Simulation summary

crystal & symmetry & theory & lowest q = 0 optical phonon frequency ν_opt (minus sign if imaginary) [1/cm] \\
\hline
In5As4Sb & I-4m2 & PET-OMAD-S+D3(BJ) (machine-learned potential) & 34.70 \\
Mg2ZnSSe2 & P3m1, no. 156 & PET-MAD-S 1.6 (machine-learned potential) & 31.82 \\